Calculated properties

With r2SCAN, we obtain for Zn2SeTe (R-3m, no. 166) (on the lattice of Sn2SeTe) (remark: doubtful: a control may not isolate what it is meant to, or may not be quite as described) a lowest optical phonon at the zone centre (negative if imaginary) of -86.06 cm⁻¹. Calculations on Al2TaNbO8 (Immm, no. 71) with MN12-SX yield a calculated band gap of 3.4 eV. With r2SCAN, we obtain for GaAlN2 (R-3m, no. 166) (at 12 GPa) a calculated band gap of 3.4 eV. Calculations on TaRh2Cu (P4/mmm, no. 123) with LDA yield a formation energy of -0.5 eV/atom. With rVV10, we obtain for CuNCO (Cmcm, no. 63) a formation energy of 0.2 eV/atom. With PBEsol, we obtain for Li6As2O6SeS (R3, no. 146) a mean electron effective mass of 0.90 m_e. Calculations on LiRuF6 (P312, no. 149) (+2.4% biaxial strain in the (0001) plane, other dimensions held) with r2SCAN-L yield a largest spin moment on one atom of 2.083 μB, an energy relative to the unstrained cell of 1.399 meV/atom and a mean in-plane stress, positive in tension of 1.858 GPa. Calculations on ReB2 (P63/mmc, no. 194) with HISS (remark: without LO-TO splitting) yield a highest zone-center phonon frequency of 847 cm-1.